According to r2SCAN+rVV10, AgI₂ (P1̄, no. 2) has an EFG tensor eigenvalue V_zz for Ag of 3.72 ×10²¹ V/m² and an Ag-site field-gradient asymmetry parameter of 0.41.

According to r2SCAN, Ti₂ZnN (R3̄m, no. 166) has an EFG tensor eigenvalue V_zz for Ti of 2.17 ×10²¹ V/m², a Ti-site field-gradient asymmetry parameter of 0.00, a Ti quadrupolar coupling constant C_Q (absolute value) of 13.0 MHz, a frequency of the uppermost Ti NQR line of 2.78 MHz, an EFG tensor eigenvalue V_zz for Zn of -9.37 ×10²¹ V/m² and a Zn-site field-gradient asymmetry parameter of 0.00.

At the r2SCAN+rVV10 level, CsRbAgP (Ama2, no. 40) shows an EFG tensor eigenvalue V_zz for Cs of -6.43 ×10²¹ V/m², a Cs-site field-gradient asymmetry parameter of 0.06, a Cs quadrupolar coupling constant C_Q (absolute value) of 0.533 MHz, a frequency of the uppermost Cs NQR line of 0.114 MHz, an EFG tensor eigenvalue V_zz for Rb of -3.82 ×10²¹ V/m² and a Rb-site field-gradient asymmetry parameter of 0.20.

At the r2SCAN level, BaCa₄Rh (C2/c, no. 15) shows an EFG tensor eigenvalue V_zz for Rh of -3.80 ×10²¹ V/m² and a Rh-site field-gradient asymmetry parameter of 0.73.

According to r2SCAN+rVV10, C₁₇H₁₇NO₃ (P2₁/m, no. 11) has an EFG tensor eigenvalue V_zz for N of -1.99 ×10²¹ V/m², a N-site field-gradient asymmetry parameter of 0.16, a N quadrupolar coupling constant C_Q (absolute value) of 0.981 MHz and a frequency of the uppermost N NQR line of 0.775 MHz.

At the r2SCAN+rVV10 level, Rb₂Na₃TlI₆ (C2/m, no. 12) shows an EFG tensor eigenvalue V_zz for Rb of -1.92 ×10²¹ V/m², a Rb-site field-gradient asymmetry parameter of 0.15, a Rb quadrupolar coupling constant C_Q (absolute value) of 6.20 MHz, a frequency of the uppermost Rb NQR line of 3.11 MHz, an EFG tensor eigenvalue V_zz for Tl of -3.26 ×10²¹ V/m² and a Tl-site field-gradient asymmetry parameter of 0.19.

At the r2SCAN level, chalcopyrite BeGeN₂ shows an EFG tensor eigenvalue V_zz for Be of -0.039 ×10²¹ V/m², a Be-site field-gradient asymmetry parameter of 0.00, a Be quadrupolar coupling constant C_Q (absolute value) of 0.050 MHz, a frequency of the uppermost Be NQR line of 0.025 MHz, an EFG tensor eigenvalue V_zz for Ge of -0.25 ×10²¹ V/m² and a Ge-site field-gradient asymmetry parameter of 0.00.

According to r2SCAN, BaAg(SeO₄)₂ (P1̄, no. 2) has an EFG tensor eigenvalue V_zz for Se of -2.91 ×10²¹ V/m² and a Se-site field-gradient asymmetry parameter of 0.77.

According to r2SCAN+rVV10, C₁₄H₁₅BrN₂O (P1̄, no. 2) has an EFG tensor eigenvalue V_zz for O of -14.9 ×10²¹ V/m², an O-site field-gradient asymmetry parameter of 0.30, an O quadrupolar coupling constant C_Q (absolute value) of 9.25 MHz, a frequency of the uppermost O NQR line of 2.73 MHz, an EFG tensor eigenvalue V_zz for Br of 79.0 ×10²¹ V/m² and a Br-site field-gradient asymmetry parameter of 0.10.

At the r2SCAN level, Pt₆BBi₂ (C2/m, no. 12) shows an EFG tensor eigenvalue V_zz for B of -0.78 ×10²¹ V/m², a B-site field-gradient asymmetry parameter of 0.05, a B quadrupolar coupling constant C_Q (absolute value) of 0.769 MHz, a frequency of the uppermost B NQR line of 0.385 MHz, an EFG tensor eigenvalue V_zz for Bi of 10.1 ×10²¹ V/m² and a Bi-site field-gradient asymmetry parameter of 0.68.

According to r2SCAN+rVV10, Rb₂MnTe₂ (Ibam, no. 72) has an EFG tensor eigenvalue V_zz for Rb of -1.53 ×10²¹ V/m², a Rb-site field-gradient asymmetry parameter of 0.15, a Rb quadrupolar coupling constant C_Q (absolute value) of 4.93 MHz, a frequency of the uppermost Rb NQR line of 2.47 MHz, an EFG tensor eigenvalue V_zz for Mn of -0.94 ×10²¹ V/m² and a Mn-site field-gradient asymmetry parameter of 0.63.

According to r2SCAN, CaAg5Zn7 (Imm2) has an EFG tensor eigenvalue V_zz for Ca of -0.55 ×10²¹ V/m², a Ca-site field-gradient asymmetry parameter of 0.10, a Ca quadrupolar coupling constant C_Q (absolute value) of 0.541 MHz and a frequency of the uppermost Ca NQR line of 0.116 MHz.

At the r2SCAN level, CrFeB (C2/m, no. 12) shows an EFG tensor eigenvalue V_zz for B of 0.08 ×10²¹ V/m², a B-site field-gradient asymmetry parameter of 0.59, a B quadrupolar coupling constant C_Q (absolute value) of 0.080 MHz and a frequency of the uppermost B NQR line of 0.042 MHz.

According to r2SCAN, VNi12Ga3 (P4/mmm) has an EFG tensor eigenvalue V_zz for V of 0.96 ×10²¹ V/m², a V-site field-gradient asymmetry parameter of 0.00, a V quadrupolar coupling constant C_Q (absolute value) of 1.21 MHz and a frequency of the uppermost V NQR line of 0.259 MHz.

According to r2SCAN, Gd2HfO5 (Pnma) has an EFG tensor eigenvalue V_zz for Hf of -23.1 ×10²¹ V/m², a Hf-site field-gradient asymmetry parameter of 0.56, a Hf quadrupolar coupling constant C_Q (absolute value) of 1885 MHz and a frequency of the uppermost Hf NQR line of 391 MHz.

At the r2SCAN level, VIrGa (Cmcm, no. 63) shows an EFG tensor eigenvalue V_zz for V of -2.63 ×10²¹ V/m², a V-site field-gradient asymmetry parameter of 0.06, a V quadrupolar coupling constant C_Q (absolute value) of 3.30 MHz, a frequency of the uppermost V NQR line of 0.707 MHz, an EFG tensor eigenvalue V_zz for Ga of 2.09 ×10²¹ V/m² and a Ga-site field-gradient asymmetry parameter of 0.97.